Simulation summary

Calculations on the Sc4 Zr5 (110) surface (I4/mmm, tetragonal) (20.2 Å film) with r²SCAN yield an avg. NN distance r$_{NN}$ of 3.110 Å, a film thickness measured between the outermost atomic centers of 18.10 Å and a minimum nearest-neighbour distance of 2.983 Å.
With r²SCAN, we obtain for a (010) slab of CoPS (cobalt phosphosulfide) (Pmn2$_1$, orthorhombic) (13.1 Å film) an avg. NN distance r$_{NN}$ of 2.161 Å, a film thickness measured between the outermost atomic centers of 12.82 Å and a minimum nearest-neighbour distance of 2.093 Å.
Calculations on the Be2 Mg1 Se3 (010) surface (Cc, monoclinic) (5.8 Å film) with HSE06 yield an avg. NN distance r$_{NN}$ of 2.219 Å, a film thickness measured between the outermost atomic centers of 3.913 Å and a minimum nearest-neighbour distance of 2.129 Å.
Calculations on the Lu1 Ni1 (010) surface (Pnma, orthorhombic) (4.0 Å film) with r²SCAN yield an avg. NN distance r$_{NN}$ of 2.453 Å, a film thickness measured between the outermost atomic centers of 2.008 Å and a minimum nearest-neighbour distance of 2.296 Å.
Calculations on the Cd1 Hg2 Se4 Sn1 (010) surface (Pmn2$_1$, orthorhombic) (15.0 Å film) with HSE06 yield an avg. NN distance r$_{NN}$ of 2.652 Å, a film thickness measured between the outermost atomic centers of 13.29 Å and a minimum nearest-neighbour distance of 2.605 Å.
With r²SCAN+D3(BJ), we obtain for a two-dimensional structure of ordered ZrSe$_{0.75}$Te$_{1.25}$ (Pm, monoclinic) (2 layers) an avg. NN distance r$_{NN}$ of 2.774 Å, a thickness t measured between outermost atomic centres of 10.26 Å and an average layer spacing d$_{avg}$ of 6.598 Å.
Calculations on the (100) surface of Sr2Ag2Ga (C2/c) (15.0 Å film) with r²SCAN yield an avg. NN distance r$_{NN}$ of 2.923 Å, a film thickness measured between the outermost atomic centers of 13.31 Å and a minimum nearest-neighbour distance of 2.671 Å.
With r²SCAN, we obtain for the Al5 Sr1 Zn2 (010) surface (Immm, orthorhombic) (14.6 Å film) an avg. NN distance r$_{NN}$ of 2.639 Å, a film thickness measured between the outermost atomic centers of 13.55 Å and a minimum nearest-neighbour distance of 2.511 Å.
Calculations on the Cs1 Cu1 Se1 (100) surface (Cmcm, orthorhombic) (10.9 Å film) with HSE06 yield an avg. NN distance r$_{NN}$ of 2.671 Å, a film thickness measured between the outermost atomic centers of 8.674 Å and a minimum nearest-neighbour distance of 2.274 Å.
Calculations on the Ir1 P1 Te1 (001) surface (Pbca, orthorhombic) (18.3 Å film) with HSE06 yield an avg. NN distance r$_{NN}$ of 2.399 Å, a film thickness measured between the outermost atomic centers of 16.73 Å and a minimum nearest-neighbour distance of 2.277 Å.
Calculations on the Ag1 Se1 Y2 (110) surface (Cmcm, orthorhombic) (3.9 Å film) with r²SCAN yield an avg. NN distance r$_{NN}$ of 2.845 Å, a film thickness measured between the outermost atomic centers of 2.787 Å and a minimum nearest-neighbour distance of 2.820 Å.
Calculations on a two-dimensional structure of S4 Se4 Sn3 Ta1 (Pm, monoclinic) (1 layer) with r²SCAN+D3(BJ) yield an avg. NN distance r$_{NN}$ of 2.544 Å, a thickness t measured between outermost atomic centres of 3.208 Å, a lattice parameter a of 6.480 Å and a b of 7.486 Å.
With r²SCAN, we obtain for the In1 N2 Sb1 Ti4 (11$\bar{2}$0) surface (P$\bar{6}$m2, hexagonal) (6.3 Å film) an avg. NN distance r$_{NN}$ of 2.216 Å, a film thickness measured between the outermost atomic centers of 5.746 Å and a minimum nearest-neighbour distance of 1.951 Å.
With PBEsol, we obtain for the Mn5 Ta4 Ti1 (110) surface (P4/mmm, tetragonal) (8.5 Å film) an avg. NN distance r$_{NN}$ of 2.543 Å, a film thickness measured between the outermost atomic centers of 6.481 Å and a minimum nearest-neighbour distance of 2.489 Å.
With r²SCAN, we obtain for the Au2 Mg1 Sn1 (110) surface (Fm$\bar{3}$m, cubic) (7.1 Å film) an avg. NN distance r$_{NN}$ of 2.866 Å, a film thickness measured between the outermost atomic centers of 5.365 Å and a minimum nearest-neighbour distance of 2.805 Å.
Calculations on the (101) surface of ThCr2Si2-type BaRu2As2 (I4/mmm) (7.8 Å film) with r²SCAN yield an avg. NN distance r$_{NN}$ of 2.602 Å, a film thickness measured between the outermost atomic centers of 6.687 Å and a minimum nearest-neighbour distance of 2.376 Å.